DFT results

crystal; symmetry; case; functional; density of states N(E) averaged over approximately EF ± 0.2 eV [states/eV per atom]; mean in-plane stress σ∥ (positive = tensile) [GPa]
AuGa3; Amm2; +4.5% biaxial strain in the (001) plane; DFT-PBEsol; 0.376; 2.473